Computed values

A manganese substitutional on boron in zinc-blende boron arsenide (1 out of 27) was studied in TASK, where its net spin moment of the cell equals 4 μB and its largest spin moment on one atom equals 3.789 μB.
Zn substituting for Ga (site 2 of 3) in In3Ga3AlAs7 (space group Cm) (1 in 9) was studied in PBEsol (remark: doubtful), where its substitution energy equals 0.6 eV.
PbCa2I6 (space group P-31m) was studied in HSE06+D3(BJ), where its calculated widest gap near the Fermi level equals 4.062 eV and its calculated gap between filled and empty levels equals 4.062 eV.
The (100) surface of Sr2Pd2Ga (space group Immm) (4.3 Å film) was studied in LDA, where its density of states within about 0.2 eV of the Fermi level equals 0.523 states/eV per atom.
Within r2SCAN, AlInPAs (space group P-4m2) is found to have a lattice constant a of 4.088 Å and a lattice constant c of 11.58 Å.
InSeO3F (space group P-1) was studied in PBEsol, where its energy of formation equals -1.4 eV/atom.
Within MN15, Mo substituting for Nb in Cs5Nb2S4Cl9 (space group Immm) (1 in 4) is found to have a calculated widest gap near the Fermi level of 3.240 eV, a calculated gap between filled and empty levels of 3.240 eV, a net spin moment of the cell of 1 μB and a largest spin moment on one atom of 0.984 μB.
RuCaSrH6 (space group F-43m) was studied in SevenNet-0 (machine-learned potential), where its transverse speed of sound in a polycrystal equals 2.412 km/s and its elastic Debye temperature equals 356.7 K.
Within MACE-MPA-0 (machine-learned potential), Y3PtPd2In3 (space group P-62m) is found to have a bulk modulus of 89 GPa.
Within SevenNet-0 (machine-learned potential), an yttrium substitutional on tellurium in γ-tellurium dioxide (space group P212121) (1 out of 8) is found to have a substitution energy of -6.0 eV.
RaB2SnO6 (space group R-3) was studied in optB88-vdW, where its calculated widest gap near the Fermi level equals 3.725 eV and its calculated gap between filled and empty levels equals 3.725 eV.
Within r2SCAN, Sr2Ag3In4Sn (space group P-4m2) is found to have a lattice constant a of 4.581 Å and a lattice constant c of 12.40 Å.
Within MACE-MPA-0+D3(BJ) (machine-learned potential), Ca3N2 (space group R-3c) is found to have a volume of 18 Å³/atom.
Within LDA, a (110) film of LaIn (about 14 Å thick, with Ag for the outermost In) is found to have a density of states within about 0.2 eV of the Fermi level of 0.783 states/eV per atom.
Within r2SCAN, a nitrogen substitutional on carbon in Sc6Mg2C (space group Fm-3m) (1 out of 4) is found to have a lattice constant a of 9.214 Å, a mean distance from the doped site to its 6 nearest neighbours of 2.219 Å and a change in volume per atom of -0.854 %.
Within PBEsol, W substituting for Zr in ZrRhZnIn (space group F-43m) (1 in 8) is found to have a density of states within about 0.4 eV of the Fermi level of 0.271 states/eV per atom.